Calculated properties

- alpha-cristobalite SiO2 (101) surface carrying 4.9 × 10¹⁴ single silanols/cm², band of the Si-O stretch of OH bonded to Si (mixed with the motion of the slab's own bonds; 2 modes per cell) at the reacting site before the step O-HfBr3* + NH3 → O-HfBr2(NH2)* + HBr (earlier: HfBr4 binds at O-H and loses Br as HBr), 1.6 nm² per periodic cell: HSE06-D3(BJ) average length of the bonds undergoing the stretching vibration 1.612 Å
- hydroxylated monoclinic HfO2(001), with 7.6 bridging OH per nm², reaction O-H* + TiCl4 → O-TiCl3* + HCl (first ligand exchange), A_cell = 1.06 nm²: r2SCAN+rVV10 length of the newly formed Ti–O bond in the product 1.81 Å